DFT results

Crystal  Space group  Functional  States at the Fermi level per eV per atom of its element (Cu 3d)  States at the Fermi level per eV per atom of its element (Au 5d)  States at the Fermi level per eV per atom of its element (Zn 3d)
monoclinic intermetallic Cu5Au6Zn  P2/m, #10  r²SCAN  0.10  0.089  0.006